Q: What does TASK give for Cs2RbNa15As6 in P31m?
A: The conduction-band effective mass is 0.24 m0.

Q: What does DFT (r2SCAN) give for Lu2CCl2 in R-3m?
A: The conduction-band effective mass is 0.51 m0.

Q: What does DFT (LDA) give for a sheet of InPbClI2 in Cmcm (3 layers)?
A: The conduction-band effective mass is 0.43 m0.

Task: estimate the hybrid DFT (HSE06) result for CaMg$_{2}$PBi in P3m1 (remark: doubtful).
Answer: conduction-band effective mass 0.16 m0

Q: What does DFT (PBEsol) give for CsRb$_{2}$Ag$_{3}$BiSb in R3m?
A: The conduction-band effective mass is 0.27 m0.

Task: estimate the vdW-DF3-opt2 result for Y$_{2}$VAsO$_{8}$ in I$\bar{4}$ (remark: doubtful).
Answer: conduction-band effective mass 3.92 m0

Task: estimate the hybrid DFT (HSE06) result for Li$_{2}$PtO$_{3}$ (lithium platinate) in C2/m.
Answer: conduction-band effective mass 1.22 m0

Q: What does TM give for Zr$_{2}$Sn$_{3}$S$_{7}$Se$_{3}$ in Cm?
A: The conduction-band effective mass is 0.83 m0.